DFT results

formula & space group & system & theory & remark & result & experimental value \\
\hline
Sn2Ge2SSe3 & R3m & -0.75% uniaxial strain along [11-20] & MACE-MPA-0 (machine-learned potential) & - & cell volume per atom 25.2 Å^3/atom & - \\
Cd3 Mg1 O4 & Pmmm, orthorhombic & - & r2SCAN+D4 & doubtful: it includes the strain energy of another functional's geometry & formation enthalpy -1.68 eV per atom & - \\
Ba1 Cu1 Pt1 Zn1 & R3m, rhombohedral & - & HSE06 hybrid DFT & doubtful: it includes the strain energy of another functional's geometry & formation enthalpy -0.52 eV per atom & - \\
Ag1 As1 S4 Sn1 & Imma, orthorhombic & - & DFT (PBEsol) & - & formation enthalpy -0.27 eV per atom & - \\
As2 C1 Rb2 & C2/m, monoclinic & - & optB86b-vdW & doubtful & electron effective mass m* 1.38 m₀ & - \\
Al1 Cl2 Ga1 O2 & Pmm2, orthorhombic & - & HSE06+D3 & - & theoretical minimum direct energy gap 6.105 eV & - \\
Cu1 La1 Mg2 P3 & P6$_3$/mmc, hexagonal & - & DFT (PBEsol) & - & lowest ω$_{opt}$(Γ) (< 0 if imaginary) 10.93 1/cm & - \\
La2Ni3Si & P-6m2 & - & HSE06 hybrid DFT & - & density of states N(E) averaged over approximately E$_F$ ± 0.2 eV 0.484 states/eV per atom & - \\
ZnO (zinc oxide) & - & - & DFT (PBEsol) & - & theoretical minimum direct energy gap 0.681 eV & band gap 3.35 eV (wurtzite, 300 K, direct) \\
Cu4 V1 & C2/m, monoclinic & - & DFT (PBEsol) & not the ground state & volumetric mass density 8.605 g/cc; average nearest-neighbor distance ⟨d$_{NN}$⟩ 2.533 Å; lattice parameter along the a axis 7.999 Å; unit-cell parameter b 3.663 Å; unit cell dimension c 5.656 Å; β (conventional cell) 134.7 degrees & - \\
Al2TeS & R3m & on the lattice of Ga2TeS & r2SCAN meta-GGA & - & lowest ω$_{opt}$(Γ) (< 0 if imaginary) 94.98 1/cm & - \\
CsInSe2 & C2/c & - & HSEsol & - & theoretical minimum direct energy gap 2.862 eV & - \\
K1 S2 Y1 & R$\bar{3}$m, rhombohedral & +2% biaxial strain parallel to (11$\bar{2}$0), zero out-of-plane strain & GAM & - & direction-averaged optical dielectric constant 4.418; orientationally averaged refractive index in the long-wavelength limit 2.102 & - \\
Hf1 N1 Nb1 Si1 & R3m, rhombohedral & - & MACE-MPA-0 (machine-learned potential) & - & single-crystal elastic constant C44 62.69 GPa; VRH Poisson's ratio 0.352; aggregate compressional wave velocity V$_P$ 4.998 km s⁻¹; S-wave velocity of the polycrystalline material 2.386 km s⁻¹; Debye temperature from elastic constants 328.0 K & - \\
Al1 Ga1 In2 P4 & Pm, monoclinic & - & GFN1-xTB (tight binding) & - & lowest ω$_{opt}$(Γ) (< 0 if imaginary) 44.95 1/cm & - \\
Na$_2$CN$_2$ (disodium cyanamide) & C2/m, monoclinic & - & r2SCAN meta-GGA & without LO-TO splitting & highest phonon wavenumber at q = 0 (without LO–TO splitting) 2053 1/cm & - \\